We ran PBEsol on CsScS2 [R-3m, no. 166] and found that its elastic tensor component C13 is 28.59 GPa, its elastic tensor component C33 is 112.0 GPa, its elastic tensor component C44 is 31.44 GPa, its ν_VRH is 0.245, its longitudinal wave speed cL in a polycrystal is 4.804 km/s and its speed of sound (shear waves, polycrystal) is 2.792 km/s.